Simulation summary

CuNi2Sc6 [Immm] by r2SCAN meta-GGA (remark: metallic, and in good metals electrons carry most of the heat) -> Pugh's ratio B/G 2.97, longitudinal sound velocity 5.12 km s⁻¹, speed of sound (transverse waves) 2.47 km s⁻¹, mean sound velocity v_m 2.78 km s⁻¹, θ_D 309 K, theoretical minimum κ_L 0.78 W/mK
Ni4LaSb2 [P4_2/mnm] by r2SCAN meta-GGA -> mean Bader charge on lanthanum atoms 1.42 e, mean Bader charge on nickel atoms -0.14 e, mean Bader charge on antimony atoms -0.42 e
CoAc3O6 [Cmc2_1] by r2SCAN+U shifted to the HSE06 gap -> refractive index along the a axis at 589 nm 1.98, refractive index n_b at 589 nm 2.02, refractive index at 589 nm for light polarized along c 2.05
Al5InSr3Ba2 [P-6m2] by r2SCAN meta-GGA -> optical absorption per unit volume of a small spherical particle in water between 400 and 700 nm 18 μm²/μm³, optical absorption per unit volume of a small spherical particle in water between 700 and 1350 nm 6.6 μm²/μm³